We ran r2SCAN meta-GGA on GaAl (C2/m) and found that its mass density is 4.09 g cm⁻³ and its electronic DOS g(E_F) is 0.141 per eV per atom.

We ran r2SCAN meta-GGA on YTh₃C₄ (Pm3̄m) and found that its mass density is 9.39 g cm⁻³, its energy relative to competing phases is 57 meV atom⁻¹, its cohesive energy (E_coh) is 6.92 eV/atom and its electronic DOS g(E_F) is 0.52 per eV per atom.

When CuZrN₂ (P6₃/mmc) is calculated with r2SCAN meta-GGA, the mass density is 5.50 g cm⁻³, the energy relative to competing phases is 385 meV atom⁻¹, the cohesive energy (E_coh) is 5.46 eV/atom and the electronic DOS g(E_F) is 0.46 per eV per atom.

When BaHg₃Te (P4/nmm) is calculated with r2SCAN meta-GGA, the mass density is 7.78 g cm⁻³, the energy relative to competing phases is 94 meV atom⁻¹, the cohesive energy (E_coh) is 1.89 eV/atom and the electronic DOS g(E_F) is 0.03 per eV per atom.

When SnSbBr (P3m1) is calculated with r2SCAN+rVV10, the mass density is 4.80 g cm⁻³, the energy relative to competing phases is 144 meV atom⁻¹ and the cohesive energy (E_coh) is 2.86 eV/atom.

We ran r2SCAN+rVV10 on sodium trifluoroberyllate (NaBeF₃) (P2₁) and found that its mass density is 2.58 g cm⁻³ and its cohesive energy (E_coh) is 4.87 eV/atom.

When Rb2MnCrBr6 (I4/m) is calculated with r2SCAN+U+rVV10, the mass density is 4.22 g cm⁻³ and the energy relative to competing phases is 18 meV atom⁻¹.

When LaIrGe₂ (Cmcm) is calculated with r2SCAN meta-GGA, the mass density is 9.48 g cm⁻³, the energy relative to competing phases is -24 meV atom⁻¹, the cohesive energy (E_coh) is 5.59 eV/atom and the electronic DOS g(E_F) is 0.48 per eV per atom.

We ran r2SCAN meta-GGA on PtTlAs (P2₁3) and found that its mass density is 11.87 g cm⁻³, its energy relative to competing phases is 141 meV atom⁻¹, its cohesive energy (E_coh) is 3.76 eV/atom and its electronic DOS g(E_F) is 0.502 per eV per atom.

We ran r2SCAN+U on Ni₃CoO₆ (R3) and found that its mass density is 6.12 g cm⁻³ and its electronic DOS g(E_F) is 0.28 per eV per atom.

When NbSiAs (P4/nmm) is calculated with DFT (PBEsol), the mass density is 6.84 g cm⁻³ and the electronic DOS g(E_F) is 0.19 per eV per atom.

When Cs₂SiSbP (P1̄) is calculated with r2SCAN+rVV10, the mass density is 4.10 g cm⁻³, the energy relative to competing phases is 19 meV atom⁻¹ and the cohesive energy (E_coh) is 3.09 eV/atom.

When TaRh₂B₂ (P3₁) is calculated with r2SCAN meta-GGA, the mass density is 12.06 g cm⁻³, the energy relative to competing phases is -11 meV atom⁻¹, the cohesive energy (E_coh) is 6.87 eV/atom and the electronic DOS g(E_F) is 0.38 per eV per atom.

We ran r2SCAN meta-GGA on Na₂Mg₄Hg₅ (Ibam) and found that its mass density is 7.60 g cm⁻³, its energy relative to competing phases is 29 meV atom⁻¹, its cohesive energy (E_coh) is 1.24 eV/atom and its electronic DOS g(E_F) is 0.37 per eV per atom.

When SrCd₇P (I4mm) is calculated with r2SCAN meta-GGA, the mass density is 7.26 g cm⁻³, the energy relative to competing phases is 99 meV atom⁻¹, the cohesive energy (E_coh) is 1.63 eV/atom and the electronic DOS g(E_F) is 0.25 per eV per atom.

When CsCrH₃ (I4/mcm) is calculated with r2SCAN+rVV10, the mass density is 3.92 g cm⁻³, the energy relative to competing phases is 141 meV atom⁻¹ and the cohesive energy (E_coh) is 2.38 eV/atom.

When TlCu₂Se₂ (I4/mmm) is calculated with r2SCAN+rVV10, the mass density is 7.86 g cm⁻³, the energy relative to competing phases is -48 meV atom⁻¹, the cohesive energy (E_coh) is 3.52 eV/atom and the electronic DOS g(E_F) is 0.43 per eV per atom.

We ran r2SCAN+rVV10 on Ba₃HfS₅ (P4/mmm) and found that its mass density is 4.76 g cm⁻³, its energy relative to competing phases is 48 meV atom⁻¹ and its cohesive energy (E_coh) is 5.46 eV/atom.

When KAlHF3 (Cm) is calculated with r2SCAN+rVV10, the mass density is 2.59 g cm⁻³, the energy relative to competing phases is 26 meV atom⁻¹ and the cohesive energy (E_coh) is 4.42 eV/atom.

We ran DFT (PBEsol) on tricesium phosphate (Cs₃PO₄) (R3m) and found that its mass density is 4.70 g cm⁻³.

When Rb3AuO (P63/mmc) is calculated with r2SCAN+rVV10, the mass density is 4.95 g cm⁻³ and the cohesive energy (E_coh) is 2.59 eV/atom.

As measured, In2Se3 (orthorhombic) has a density of 5.67 g/cm³. As measured, In2Se3 (phase not stated) has a cohesive energy of 3.05 eV per atom (heats of formation). When diindium triselenide (In₂Se₃) (R3m) is calculated with r2SCAN meta-GGA, the mass density is 5.47 g cm⁻³, the energy relative to competing phases is -20 meV atom⁻¹ and the cohesive energy (E_coh) is 3.16 eV/atom.

We ran r2SCAN+rVV10 on lithium thioantimonite (Li₃SbS₃) (R3m) and found that its mass density is 2.90 g cm⁻³, its energy relative to competing phases is 40 meV atom⁻¹ and its cohesive energy (E_coh) is 3.48 eV/atom.

In experiments on Cu2ZnSnSe4 (I-4), the density is 5.67 g/cm³. When CZTSe (Cu₂ZnSnSe₄) (Pmm2) is calculated with r2SCAN+rVV10, the mass density is 5.70 g cm⁻³, the energy relative to competing phases is 40 meV atom⁻¹, the cohesive energy (E_coh) is 3.46 eV/atom and the electronic DOS g(E_F) is 0.02 per eV per atom.